OH-terminated amorphous SiO2 (4.1 OH nm⁻²), reaction O-[C3H9Si]* + MoCl5 → O-MoCl4* + [C3H9Si]Cl at a full inhibitor layer of (dimethylamino)trimethylsilane (bound by SiMe3(NMe2) + H* → SiC3H9* + C2H7N; 2.8 per nm²), less one molecule per cell,, 1.45 nm² cell; rev-vdW-DF2//r2SCAN+rVV10 (remark: not checked against measurements; an unconfirmed saddle; one patch of a glass that a learned potential made; the slab has a lower form); energy of the transition state with respect to the separated reactants: 1.33 eV; E_TS − E_IS, with the adsorbed state as initial state (IS): 1.91 eV